DFT (r2SCAN) predicts that Er₈Os₅Cu₃ [P4/mmm] has a volume per atom of 19.1 A^3/atom. r²SCAN+rVV10 predicts that ZnPd(BO₃)₂ [P2₁/c] has a volume per atom of 9.1 A^3/atom.